Simulation summary

With RPBE, we obtain for Al diffusion along the coincidence interface of Cu(111) with Ta-terminated trigonal Ta2N(0001) (near-coincidence 13:9 cell, rotated through 13.9°, Ta2N layer under -1.2% and -1.2% in-plane strain) (remark: the same calculation in r2SCAN missed its lab check; an idealized interface) an energy of substitutional Al relative to the lowest-energy Al configuration there of 0.00 eV and an excess energy of the Al_Cu–V_Cu defect complex over the most favorable Al state there of 0.36 eV.
Calculations on bulk diffusion of Al in Ir with DFT (PBEsol) (remark: the same calculation in r2SCAN missed its lab check) yield an energy of substitutional Al relative to the lowest-energy Al configuration there of 0.00 eV and an excess energy of the Al_Ir–V_Ir defect complex over the most favorable Al state there of 1.85 eV.
Calculations on Al diffusion along the coincidence interface of Rh(111) with Ti-terminated TiN(111) (matched at 16:13 surface cells, rotated by 13.9°, TiN strained by -0.4% and -0.4%) with RPBE (remark: the same calculation in r2SCAN missed its lab check; an idealized interface) yield an energy of substitutional Al relative to the lowest-energy Al configuration there of 0.00 eV.